Calculated properties

- Al3CuIrMo3 (No. 156): DFT-r2SCAN phonon-induced electrical resistivity parallel to the basal plane at room temperature 111.0 μΩ·cm, phonon-induced electrical resistivity in the c direction at room temperature 20.20 μΩ·cm, electron-phonon coupling constant λ 0.352, 300 K electron mean free path 6.240 nm
- PtB (P4/nmm): DFT-r2SCAN (remark: doubtful) phonon-induced electrical resistivity parallel to the basal plane at room temperature 13.30 μΩ·cm, 300 K electron mean free path 6.576 nm
- Ti2C (No. 164): DFT-PBEsol phonon-induced electrical resistivity parallel to the basal plane at room temperature 17.84 μΩ·cm, phonon-induced electrical resistivity in the c direction at room temperature 38.55 μΩ·cm, electron-phonon coupling constant λ 0.245, 300 K electron mean free path 7.213 nm
- Au (Fm-3m), +3% uniaxial strain along [001], other dimensions held: DFT-PBEsol phonon-induced electrical resistivity parallel to the basal plane at room temperature 2.874 μΩ·cm, phonon-induced electrical resistivity in the c direction at room temperature 2.928 μΩ·cm, electron-phonon coupling constant λ 0.197, 300 K electron mean free path 30.66 nm; vs measured: unstrained Au (Fm-3m): resistivity = 2.35 μΩ cm (bulk), electron–phonon coupling constant = 0.13 (femtosecond pump-probe reflectivity); unstrained Au (fcc, Fm-3m): resistivity = 2.2 μΩ cm (293 K)
- TaSi2C3 (No. 119): DFT-r2SCAN phonon-induced electrical resistivity parallel to the basal plane at room temperature 65.31 μΩ·cm, phonon-induced electrical resistivity in the c direction at room temperature 200.2 μΩ·cm, electron-phonon coupling constant λ 0.945, 300 K electron mean free path 2.261 nm
- MgCaBa (No. 129): DFT-r2SCAN phonon-induced electrical resistivity parallel to the basal plane at room temperature 38.49 μΩ·cm, phonon-induced electrical resistivity in the c direction at room temperature 52.35 μΩ·cm, electron-phonon coupling constant λ 0.325, 300 K electron mean free path 6.143 nm
- InRhHf4 (No. 123): DFT-r2SCAN phonon-induced electrical resistivity parallel to the basal plane at room temperature 24.85 μΩ·cm, phonon-induced electrical resistivity in the c direction at room temperature 103.9 μΩ·cm, electron-phonon coupling constant λ 0.410, 300 K electron mean free path 5.503 nm
- Zr4C2TeSe (No. 187): DFT-r2SCAN phonon-induced electrical resistivity parallel to the basal plane at room temperature 15.95 μΩ·cm, phonon-induced electrical resistivity in the c direction at room temperature 34.55 μΩ·cm, electron-phonon coupling constant λ 0.168, 300 K electron mean free path 17.09 nm
- hexagonal HfB2: DFT-r2SCAN phonon-induced electrical resistivity parallel to the basal plane at room temperature 4.693 μΩ·cm, electron-phonon coupling constant λ 0.134, 300 K electron mean free path 45.72 nm; vs measured: resistivity = 8.8 μΩ cm (293 K)
- NiCuIn4 (I422): DFT-r2SCAN phonon-induced electrical resistivity parallel to the basal plane at room temperature 10.95 μΩ·cm, phonon-induced electrical resistivity in the c direction at room temperature 12.77 μΩ·cm, electron-phonon coupling constant λ 0.552, 300 K electron mean free path 9.053 nm
- AuAg (P-3m1): DFT-PBEsol phonon-induced electrical resistivity parallel to the basal plane at room temperature 2.601 μΩ·cm, phonon-induced electrical resistivity in the c direction at room temperature 3.750 μΩ·cm, electron-phonon coupling constant λ 0.194, 300 K electron mean free path 31.77 nm
- Rh6NbV (No. 123): DFT-r2SCAN phonon-induced electrical resistivity parallel to the basal plane at room temperature 10.52 μΩ·cm, phonon-induced electrical resistivity in the c direction at room temperature 10.20 μΩ·cm, electron-phonon coupling constant λ 0.282, 300 K electron mean free path 10.75 nm
- Al2AgBa (No. 166): DFT-r2SCAN phonon-induced electrical resistivity parallel to the basal plane at room temperature 27.72 μΩ·cm, phonon-induced electrical resistivity in the c direction at room temperature 72.55 μΩ·cm, electron-phonon coupling constant λ 0.686, 300 K electron mean free path 5.574 nm
- Sc2RuPd (P4/mmm), on the lattice of Sc2RuNi: DFT-r2SCAN phonon-induced electrical resistivity parallel to the basal plane at room temperature 6.452 μΩ·cm, phonon-induced electrical resistivity in the c direction at room temperature 3.606 μΩ·cm, electron-phonon coupling constant λ 0.089, 300 K electron mean free path 39.39 nm
- Sc3NiCu2 (P4/mmm): DFT-r2SCAN phonon-induced electrical resistivity parallel to the basal plane at room temperature 18.23 μΩ·cm, phonon-induced electrical resistivity in the c direction at room temperature 30.95 μΩ·cm, electron-phonon coupling constant λ 0.441, 300 K electron mean free path 4.563 nm
- ZnRhNiTa (No. 119): DFT-r2SCAN (remark: doubtful) phonon-induced electrical resistivity parallel to the basal plane at room temperature 22.43 μΩ·cm, phonon-induced electrical resistivity in the c direction at room temperature 45.90 μΩ·cm, electron-phonon coupling constant λ 0.057, 300 K electron mean free path 45.52 nm